Computed values

Q: What does PET-OMAD-S (machine-learned potential) give for Pt2CuTi3 (P4/mmm)?
A: The K0 is 167 GPa.

Task: estimate the optPBE-vdW result for In at the Sn position in SnTlCl3 (R3c) (on 1 of 6 sublattice sites) (remark: doubtful: the moment doesn't fit the electron count, so bands are partly filled on this k-mesh).
Answer: calculated widest DOS gap near the Fermi level EF 1.232 eV and calculated HOMO-LUMO gap 0.000 eV

Q: What does hybrid DFT (HSE06) give for Hf5Sc3P8 (R-3m)?
A: The E_f is -1.53 eV atom⁻¹.

Task: estimate the DFT (PBEsol) result for Se at the Cu position in wurtz-stannite CdCu2SiS4 (on 1 of 8 sublattice sites).
Answer: calculated widest DOS gap near the Fermi level EF 1.082 eV and calculated HOMO-LUMO gap 0.000 eV
Experiment gives undoped CdCu2SiS4 (orthorhombic, Pmn21) a band gap of 2.45 eV.

Task: estimate the DFT (r2SCAN) result for SrBa3(11-20) (P-6m2) (t_film = 4.3 Å).
Answer: density of states N(E) averaged over approximately EF ± 0.2 eV 2.191 states/eV per atom

Q: What does DFT (PBEsol) give for ZrLi2O3(100) (Cmmm) (t_film = 8.4 Å)?
A: The valence band maximum below the vacuum level is 5.73 eV.

Task: estimate the DFT (r2SCAN) result for NiPt2(100) (I4/mmm) (t_film = 6.8 Å).
Answer: net magnetic moment μ 0.63 μ_B/atom

Task: estimate the hybrid DFT (HSE06) result for the (100) surface of Li3NbO4 (I4/mmm) (6.1 Å film).
Answer: mean nearest-neighbor separation 1.945 Å, film thickness measured between the outermost atomic centers 5.192 Å and separation of the closest pair of atoms 1.831 Å

Q: What does hybrid DFT (HSE06) give for Ge at the Ga position (site 3 of 6) in AlGa6N2P5 (Cm) (on 1 of 12 sublattice sites)?
A: The calculated widest DOS gap near the Fermi level EF is 1.488 eV and the calculated HOMO-LUMO gap is 0.000 eV.

Q: What does DFT (PBEsol) give for FeNb2(100) (I4/mcm) (t_film = 9.0 Å)?
A: The net magnetic moment μ is 0.12 μ_B/atom.

Q: What does MS0 give for a neutral Pt antisite on the Ir site in Al4Pt3IrY2 (P-4m2) (40-atom cell, chemical potentials of the pure elements) (remark: doubtful: it includes the strain energy of another functional's geometry)?
A: The defect formation energy is -0.63 eV.

Q: What does DFT (r2SCAN) give for a neutral Cd vacancy (site 4 of 4) in ZnCd2MgO4 (Cm) (calculated in a cell of 32 atoms)?
A: The net μ_spin per cell is 2 Bohr magnetons and the maximum spin magnetic moment on a single atom is 0.424 Bohr magnetons.

Task: estimate the DFT (PBEsol) result for Bi substituting for Si (next to 2 Co, 2 Ni and 1 Si) in Hf2CoNi3Si4 (P-4m2) (12.5% Bi).
Answer: lattice parameter a 3.765 Å, lattice constant c 9.838 Å, ⟨d⟩ from the doped site to its 5 NNs 2.506 Å and ΔV_atom/V_atom 5.819 %

Q: What does HSE06+D3 give for a two-dimensional (2D) nanosheet of At (Cmce) (number of layers: 4)?
A: The electron affinity χ is 4.68 eV.

Task: estimate the hybrid DFT (HSE06) result for In at the Pd position (site 1 of 4) in Sn2CuPd9 (P4/mmm) (on 1 of 18 sublattice sites).
Answer: density of states N(E) averaged over approximately EF ± 0.4 eV 0.349 states/eV per atom

Task: estimate the MS1 result for Pt2Pu (Fd-3m).
Answer: density of states N(E) averaged over approximately EF ± 0.4 eV 2.151 states/eV per atom, spin polarization around the Fermi energy 80.23 % and maximum spin magnetic moment on a single atom 5.198 Bohr magnetons